Calculated properties

Crystal & Symmetry & System & Method & Surface energy γ [J m-2] \\
\hline
tetragonal ScTi$_{2}$Cu$_{4}$ (101) surface & I4/mmm & terminated by Cu over Ti & r2SCAN & 2.04 \\